[PET-OMAD-S (machine-learned potential)] AlBPSb (space group R3m): enthalpy of formation = -0.09 eV/atom
[LDA] Cu2SiPAs (space group P4mm) (remark: doubtful: it includes the strain energy of another functional's geometry): enthalpy of formation = 0.21 eV/atom
[PBEsol] KYCd2Cl8 (space group Cm): enthalpy of formation = -1.59 eV/atom
[PET-OMat-S (machine-learned potential)] TaWTi2Si4 (space group Pmm2): enthalpy of formation = -0.32 eV/atom
[PET-MAD-S 1.6 (machine-learned potential)] InSn4 (space group Ccce): enthalpy of formation = 0.16 eV/atom
[r2SCAN+rVV10] MoSTe (space group R3m) (remark: doubtful: it includes the strain energy of another functional's geometry): enthalpy of formation = -0.62 eV/atom
[RPBE] LiNaCo2O4 (space group C2/m): enthalpy of formation = -1.29 eV/atom
[SevenNet-0 (machine-learned potential)] NaGaS2 (space group P-6m2) (remark: doubtful: it includes the strain energy of another functional's geometry): enthalpy of formation = -0.18 eV/atom